Crystal; System; Method; Remark; Result
amorphous Si3N4 with 4.3 NH2 and 4.3 NH per nm², carrying the product of Mo(cht)(CO)3 → Mo(cht)(CO)2* + CO; H2 adsorbed, 1.16 nm² cell, gas at 10 Pa; transition-state theory on ωB97M-V//r2SCAN+rVV10; "not checked against measurements; one patch of a glass that a learned potential made; the slab has a lower form"; log10 of the equilibrium fractional coverage by the intact molecule at 250 °C, ignoring reactions -7.9
bare Ru(0001); trichloro(propyl)silane adsorbed, 1.01 nm² cell, gas at 10 Pa; transition-state theory on rev-vdW-DF2//r2SCAN+rVV10; this method missed its lab check on desorption; log10 of the equilibrium fractional coverage by the intact molecule at 250 °C, ignoring reactions -6.1
bare copper(111); "HfCl4 adsorbed on a full inhibitor layer of hexafluoroacetylacetone (enol) (bound by Hhfac → C5HO2F6* + ½ H2; 2.7 per nm²), less one molecule per cell,, 1.48 nm² cell, gas at 10 Pa"; transition-state theory on rev-vdW-DF2//r2SCAN+rVV10; "not checked against measurements; with estimated vibrations"; log10 of the equilibrium fractional coverage by the intact molecule at 250 °C, ignoring reactions -7.0
amorphous Al₂O₃ with 7.2 OH per 100 Å² of surface; trimethylaluminium adsorbed, 1.11 nm² cell, gas at 10 Pa; transition-state theory on ωB97M-V//r2SCAN+rVV10; "not checked against measurements; includes a surface proton's move; one patch of a glass that a learned potential made; the slab has a lower form"; log10 of the equilibrium fractional coverage by the intact molecule at 250 °C, ignoring reactions 0.0
SiOCH, modeled as methylated amorphous SiO₂ with 2.8 Si-CH₃ and 1.4 OH per nm²; "H2 adsorbed on a full inhibitor layer of bis(dimethylamino)dimethylsilane (bound by SiMe2(NMe2)2 + H* → SiC4H12N* + C2H7N; 0.7 per nm²), 1.45 nm² cell, gas at 10 Pa"; transition-state theory on ωB97M-V//r2SCAN+rVV10; "r2SCAN+rVV10 missed its lab check on layers' densities and losses; one patch of a glass that a learned potential made; the slab may have a lower form"; log10 of the equilibrium fractional coverage by the intact molecule at 250 °C, ignoring reactions -7.4
bare TiN(100); "bis(ethylcyclopentadienyl)ruthenium adsorbed on a full inhibitor layer of 1-hexyne (bound by BuCCH → C6H9* + ½ H2; 5.6 per nm²), 1.78 nm² cell, gas at 10 Pa"; transition-state theory on rev-vdW-DF2//r2SCAN+rVV10; "not checked against measurements; with estimated vibrations"; log10 of the equilibrium fractional coverage by the intact molecule at 250 °C, ignoring reactions -10.5
amorphous HfO₂ with 6.7 OH per 100 Å² of surface; "tetrakis(ethylmethylamido)hafnium adsorbed on a full inhibitor layer of butanethiol (bound by BuSH + OH* → C4H9S* + H2O; 3.3 per nm²), 1.19 nm² cell, gas at 10 Pa"; transition-state theory on rev-vdW-DF2//r2SCAN+rVV10; "not checked against measurements; one patch of a glass that a learned potential made; with estimated vibrations"; log10 of the equilibrium fractional coverage by the intact molecule at 250 °C, ignoring reactions -10.0
bare tungsten(110); "trichloro(cyclopentadienyl)hafnium adsorbed on a full inhibitor layer of acetylacetone (enol) (bound by Hacac → C5H7O2* + ½ H2; 2.7 per nm²), 1.48 nm² cell, gas at 10 Pa"; transition-state theory on r2SCAN+rVV10; "not checked against measurements; with estimated vibrations"; log10 of the equilibrium fractional coverage by the intact molecule at 250 °C, ignoring reactions -9.3
amorphous Ta2O5 with 4.7 OH per nm²; "MoO2Cl2 adsorbed on a full inhibitor layer of acetic acid (bound by AcOH + OH* → C2H3O2* + H2O; 3.9 per nm²), less one molecule per cell,, 1.27 nm² cell, gas at 10 Pa"; transition-state theory on HSE06-D3(BJ)//r2SCAN+rVV10; "not checked against measurements; one patch of a glass that a learned potential made; the slab has a lower form; with estimated vibrations"; log10 of the equilibrium fractional coverage by the intact molecule at 400 °C, ignoring reactions -0.6
bare molybdenum(110); "tricarbonyl(cycloheptatriene)molybdenum adsorbed on a full inhibitor layer of butanethiol (bound by BuSH → C4H9S* + ½ H2; 5.9 per nm²), 1.54 nm² cell, gas at 10 Pa"; transition-state theory on rev-vdW-DF2//r2SCAN+rVV10; "not checked against measurements; with estimated vibrations"; log10 of the equilibrium fractional coverage by the intact molecule at 250 °C, ignoring reactions -11.0